Simulation summary

L10 CoPt (P4/mmm), Cr substituting for Pt, 25% Cr by PBEsol → density of states within about 0.4 eV of the Fermi energy 1.519 states/eV per atom, near-EF spin polarization 0.11 %, net magnetic moment of the simulation cell (spin only) 6.92 Bohr magnetons, maximum local spin moment 1.587 Bohr magnetons
Ta5WC6 (#12) by r²SCAN → density of states within about 0.4 eV of the Fermi energy 0.345 states/eV per atom
Hf3TiN4 (P4/mmm), O substituting for N (next to 2 Hf and 4 Ti), 1 in 16 by PBEsol+U → density of states within about 0.4 eV of the Fermi energy 0.355 states/eV per atom
InSnSb (R3m), Cd substituting for In (site 1 of 2), 1 in 8 by HSE06 → density of states within about 0.4 eV of the Fermi energy 0.339 states/eV per atom
NbWMo2Te8 (#187), substitutional arsenic impurity at the tellurium site (As(Te)) (site 4 of 4), sublattice concentration 1/32 by r²SCAN (remark: doubtful: the cells may differ in a second way, such as a distortion that only some of them made, so their differences needn't come from the stated change) → density of states within about 0.4 eV of the Fermi energy 0.363 states/eV per atom
Cu2AlTeSe2 (#8), substitutional phosphorus impurity at the tellurium site (P(Te)), sublattice concentration 1/6 by r2SCAN+rVV10 → density of states within about 0.4 eV of the Fermi energy 0.566 states/eV per atom
LaPdGeP (#129) by optB88-vdW → density of states within about 0.4 eV of the Fermi energy 0.490 states/eV per atom
Mo2Ir5Pt (#38), neutral iridium vacancy (V(Ir)) (site 2 of 3), 32-atom simulation cell by r2SCAN+SOC → density of states within about 0.4 eV of the Fermi energy 0.715 states/eV per atom
Fe5Co3 (#123) by r2SCAN+rVV10 → density of states within about 0.4 eV of the Fermi energy 0.331 states/eV per atom, near-EF spin polarization -18.09 %, maximum local spin moment 2.971 Bohr magnetons
θ-Al2Cu (I4/mcm), Ir substituting for Cu, 25% Ir by OFR2 → density of states within about 0.4 eV of the Fermi energy 0.375 states/eV per atom
Zr3PdAu2Zn3 (#189), neutral zirconium vacancy (V(Zr)), 27-atom simulation cell by PBEsol → density of states within about 0.4 eV of the Fermi energy 0.740 states/eV per atom
Ti3Se4 (P63/m) by HSE06 (remark: doubtful: the average over energy may be far from the value at the Fermi level itself, and can even change the other way) → density of states within about 0.4 eV of the Fermi energy 0.342 states/eV per atom
NbCr4Ga (F-43m) by MN15-L → density of states within about 0.4 eV of the Fermi energy 0.587 states/eV per atom
Mo2VSnS8 (#156) by r²SCAN → density of states within about 0.4 eV of the Fermi energy 0.134 states/eV per atom, near-EF spin polarization -6.31 %, maximum local spin moment 1.076 Bohr magnetons
MnZnSnO4 (#74), substitutional indium impurity at the tin site (In(Sn)), sublattice concentration 1/4 by HSE06 → density of states within about 0.4 eV of the Fermi energy 0.003 states/eV per atom, net magnetic moment of the simulation cell (spin only) 1 Bohr magnetons, maximum local spin moment 4.402 Bohr magnetons
TiSn3S5Se3 (#1), neutral sulfur vacancy (V(S)) (site 2 of 5), 24-atom simulation cell by r²SCAN → density of states within about 0.4 eV of the Fermi energy 0.133 states/eV per atom
In4Ga4N7As (Pm) by SCAN → density of states within about 0.4 eV of the Fermi energy 0.056 states/eV per atom
Pd3Au4AgSn8 (#164), substitutional zinc impurity at the tin site (Zn(Sn)) (site 4 of 4), sublattice concentration 1/24 by BEEF-vdW → density of states within about 0.4 eV of the Fermi energy 0.384 states/eV per atom
TiTa2VC3 (#160) by r2SCAN+D3(BJ)-ATM+SOC → density of states within about 0.4 eV of the Fermi energy 0.525 states/eV per atom
VCo3 (Pm-3m), Hf substituting for V, 25% Hf by WC+SOC → density of states within about 0.4 eV of the Fermi energy 1.132 states/eV per atom
ScHfZr2 (#123) by PBEsol → density of states within about 0.4 eV of the Fermi energy 1.383 states/eV per atom
Ti2GaC MAX phase (P63/mmc), F substituting for C, 1 in 8 by r2SCAN+D3(BJ)-ATM → density of states within about 0.4 eV of the Fermi energy 0.400 states/eV per atom
Zr2MgTi5Ru4 (Imma), far pair by PBEsol → density of states within about 0.4 eV of the Fermi energy 0.742 states/eV per atom, energy of the pair relative to the two isolated defects 0.072 eV
Ni2Zn3Sn2 (P63/mmc), neutral Zn vacancy (9-fold site), 42-atom cell by r2SCAN+rVV10 → density of states within about 0.4 eV of the Fermi energy 0.311 states/eV per atom